- gaseous ZnMe(CH2Ph), name: (benzyl)(methyl)zinc: ωB97M-V without VV10//ωB97X-D3(BJ) (remark: not checked against measurements) α_iso (static, electronic) 18.3 Å3
- gaseous Ge(O)H2, name: dihydridooxogermanium: ωB97M-V without VV10//ωB97X-D3(BJ) (remark: not checked against measurements) α_iso (static, electronic) 5.10 Å3
- gaseous GaH2F, name: fluorodihydridogallium: ωB97M-V without VV10//ωB97X-D3(BJ) (remark: not checked against measurements) α_iso (static, electronic) 4.33 Å3
- gaseous PH2(OiPr), name: isopropoxyphosphine: ωB97M-V without VV10//ωB97X-D3(BJ) (remark: not checked against measurements) α_iso (static, electronic) 10.4 Å3
- gaseous Sn(CF3), name: (trifluoromethyl)tin: ωB97M-V without VV10//ωB97X-D3(BJ) (remark: not checked against measurements) α_iso (static, electronic) 9.26 Å3
- gaseous Ta(NEt)I3, name: (ethylimido)triiodotantalum: ωB97M-V without VV10//ωB97X-D3(BJ) (remark: not checked against measurements) α_iso (static, electronic) 27.1 Å3
- gaseous WO2(NMe2)2, name: bis(dimethylamido)dioxotungsten: ωB97M-V without VV10//ωB97X-D3(BJ) (remark: not checked against measurements) α_iso (static, electronic) 17.3 Å3
- gaseous TaI2, name: tantalum diiodide: ωB97M-V without VV10//ωB97X-D3(BJ) (remark: not checked against measurements; a ground state's spin is unsure) α_iso (static, electronic) 17.4 Å3